With r2SCAN meta-GGA, we obtain for Ta6ReAu (111) in Pm-3 a work function of 3.9 eV.

Calculations on Al2WN4 in Pc with r2SCAN meta-GGA yield a volume of 13 Å³/atom.

With r²SCAN+U, we obtain for Mg3MnFe4Mo4O16 in Cm a volume of 11 Å³/atom.

Calculations on Li3O in R-3 with r2SCAN meta-GGA yield a volume of 15 Å³/atom.

Calculations on LiCuZnIn2Te5 in P1 (reaction: uptake_O2) with the RPA on a reaction (on r²SCAN's orbitals) yield an energy given off on taking up O2 by the RPA of 5.02 eV per molecule.

With r2SCAN meta-GGA, we obtain for NiCr2S4 (100) in C2/m a surface energy of 0.8 J/m2.

Calculations on CuMnOSe in Pc with r²SCAN+rVV10 (remark: the magnetic order is undecided) yield a net magnetic moment of 0.4 μB/atom.

With r²SCAN+rVV10, we obtain for LaBi3O6 in P-1 a volume of 18 Å³/atom.

Calculations on NiVTeS3 in P2/m with r²SCAN+rVV10 (remark: the magnetic order is undecided) yield a net magnetic moment of 0.0 μB/atom.

Calculations on ordered CrAs0.5P0.5 in Pmmn with r2SCAN meta-GGA yield a largest atomic moment of 2.66 μB and a size of the spin polarisation at Fermi level of 0.00 %.

Calculations on LaFe5P3 in Cmcm with DFT (PBEsol) yield a calculated band gap of 0.0 eV.

With r²SCAN+rVV10, we obtain for Co3In2P4 in Pm a formation energy of -0.4 eV/atom.

With r2SCAN meta-GGA, we obtain for the (100) surface of TmFeRh2 in Fm-3m a work function of 3.8 eV.

Calculations on BeTiN2 in I-42d with r²SCAN+rVV10 yield a calculated least direct gap of 2.48 eV.

Calculations on Ca3RuInP4 in P2/m with r2SCAN meta-GGA yield a calculated band gap of 0.0 eV.

With HSE06 hybrid DFT, we obtain for SrC2 in C2/c a calculated band gap of 3.1 eV.

Calculations on Y4GeN3 in P63/mmc with r2SCAN meta-GGA yield a shear modulus of 91.1 GPa and a Young's modulus of 223 GPa.

Calculations on tephroite (Mn2SiO4) with r2SCAN meta-GGA yield a calculated band gap of 2.3 eV.

Calculations on ZnInMoO4 in Imma (start: HSE06) with spin-polarised G0W0@HSE06 yield a margin from the conduction edge up to the lowest empty d level by G0W0 from HSE06 of 1.70 eV.

With r2SCAN meta-GGA, we obtain for NaNbO3 in P63/mmc a net magnetic moment of 0.0 μB/atom.

With r2SCAN meta-GGA, we obtain for RbLiCoMnSe3 in C2/m a formation energy of -1.0 eV/atom.

With r²SCAN+U, we obtain for NiCoScF7 in P21/c a formation energy of -3.1 eV/atom.

With r²SCAN+rVV10, we obtain for Co2Te3 in C2/m a bulk modulus of 59 GPa.

Calculations on Nb5CdGa3 in P63/mcm with r²SCAN+rVV10 yield a formation energy of -0.2 eV/atom.

With r²SCAN+U, we obtain for CrRh3O6 in R3 a formation energy of -1.3 eV/atom.

With r²SCAN+DMFT at 600 K with a fixed double counting, paramagnetic, we obtain for Sc3Co3RuPd2In3 in Imm2 (double counting: fixed, bands: r2scan, kelvin: 600) a paramagnet's gap by DMFT of 0.0 eV, a paramagnet's largest lasting local moment along one axis by DMFT of 0.51 μB and a largest instantaneous local moment along one axis by DMFT of 1.47 μB.

With LAK, we obtain for Cs2RbK6P3 in P-3m1 a formation energy of -0.3 eV/atom.

Calculations on BeV2O6 (10-10) in P3212 with r2SCAN meta-GGA yield a surface energy of 0.5 J/m2.

Calculations on ordered W0.5Mo0.5S4 in P1 with r²SCAN+D4 yield a shear modulus of 15 GPa and a Young's modulus of 38 GPa.

Calculations on Co2FeNb3Te6 in P31m with r²SCAN+rVV10 yield a bulk modulus of 47 GPa.

Calculations on Cu3Pt2AlIr6S16 in I-42m with HSE06 hybrid DFT yield a Young's modulus of 144 GPa, a shear modulus of 56 GPa and a bulk modulus of 118 GPa.

With r²SCAN+rVV10, by a search for non-collinear orders, we obtain for CuFe2SnC2O4F12 in C2/c a net moment with spins free to turn of 3.67 μB per formula unit.